[r2SCAN-D4//ωB97X-D3(BJ)] gaseous Ti(SiH3)Cl3, name: trichloro(silyl)titanium (remark: not checked against measurements): ionisation energy (vertical) = 9.38 eV, adiabatic ionization energy (rearranged cation) = 7.98 eV, EA_v = 1.83 eV, adiabatic electron affinity (AEA) = 2.43 eV, anion VDE = 2.72 eV
[r2SCAN-D4//ωB97X-D3(BJ)] gaseous MgMeCl, name: chloro(methyl)magnesium (remark: not checked against measurements): ionisation energy (vertical) = 9.66 eV, IE_ad = 9.03 eV, adiabatic electron affinity (AEA) = 0.62 eV, anion VDE = 1.18 eV
[ωB97M-V//ωB97X-D3(BJ)] gaseous PCl2(NEtMe), name: dichloro(ethylmethylamino)phosphine (remark: not checked against measurements): ionisation energy (vertical) = 9.24 eV, adiabatic electron affinity (AEA) = 0.76 eV, anion VDE = 3.07 eV
[PBE0-D3(BJ)//ωB97X-D3(BJ)] gaseous AlMe2(acac), name: (acetylacetonato)dimethylaluminium (remark: not checked against measurements): ionisation energy (vertical) = 8.30 eV, IE_ad = 7.87 eV, EA_v = 0.33 eV, adiabatic electron affinity (AEA) = 0.73 eV, anion VDE = 1.04 eV
[r2SCAN-D4//ωB97X-D3(BJ)] gaseous Si(tBu)Cl2, name: (tert-butyl)dichlorosilicon (remark: not checked against measurements): ionisation energy (vertical) = 8.05 eV, IE_ad = 7.09 eV, EA_v = 1.17 eV, anion VDE = 2.69 eV
[CCSD(T)//ωB97X-D3(BJ)] gaseous AcOEt, name: ethyl acetate: ionisation energy (vertical) = 10.44 eV, IE_ad = 10.05 eV
[r2SCAN-D4//ωB97X-D3(BJ)] gaseous MoO2MeCl, name: chloro(methyl)dioxomolybdenum (remark: not checked against measurements): ionisation energy (vertical) = 11.06 eV, adiabatic ionization energy (rearranged cation) = 9.44 eV, EA_v = 1.28 eV, adiabatic electron affinity (AEA) = 1.97 eV, anion VDE = 2.35 eV
[B2GP-PLYP-D3(BJ)//ωB97X-D3(BJ)] gaseous ZnEt2(thf), name: diethyl(tetrahydrofuran)zinc (remark: not checked against measurements): ionisation energy (vertical) = 7.94 eV, IE_ad = 7.06 eV
[CCSD(T)//ωB97X-D3(BJ)] gaseous InMe2(SiH3), name: dimethyl(silyl)indium (remark: not checked against measurements): ionisation energy (vertical) = 8.87 eV, IE_ad = 7.95 eV, EA_v = 0.18 eV, adiabatic electron affinity (AEA) = 0.68 eV, anion VDE = 1.36 eV
[r2SCAN-D4//ωB97X-D3(BJ)] gaseous Ru(allyl)(CO)2, name: (allyl)dicarbonylruthenium (remark: not checked against measurements): ionisation energy (vertical) = 8.56 eV, IE_ad = 7.33 eV, EA_v = 1.58 eV, adiabatic electron affinity (AEA) = 1.82 eV, anion VDE = 1.92 eV
[r2SCAN-D4//ωB97X-D3(BJ)] gaseous [NbCl5]2, name: niobium pentachloride dimer (remark: not checked against measurements): ionisation energy (vertical) = 9.96 eV, IE_ad = 9.54 eV, EA_v = 3.38 eV, adiabatic electron affinity (AEA) = 3.62 eV, anion VDE = 3.77 eV
[B2GP-PLYP-D3(BJ)//ωB97X-D3(BJ)] gaseous SO2, name: sulfur dioxide: ionisation energy (vertical) = 12.46 eV, adiabatic electron affinity (AEA) = 1.17 eV